RhZn7 (Fm-3m)
functional: DFT (r2SCAN)
mean Rh Bader volume: 17.7 Å^3
mean Zn Bader volume: 13.1 Å^3

SrAg5F8 (I-4m2)
functional: DFT (r2SCAN)
mean Ag Bader volume: 17.5 Å^3
mean Sr Bader volume: 15.6 Å^3
mean F Bader volume: 13.2 Å^3

rhombohedral BiAgY$_{4}$S$_{8}$ (R3m)
functional: r2SCAN+rVV10
mean Ag Bader volume: 24.2 Å^3
mean Y Bader volume: 15.2 Å^3
mean Bi Bader volume: 21.7 Å^3
mean S Bader volume: 32.2 Å^3

rhombohedral Ga$_{11}$Cs$_{8}$ (R$\bar{3}$c)
functional: DFT (r2SCAN)
mean Cs Bader volume: 45.2 Å^3
mean Ga Bader volume: 32.6 Å^3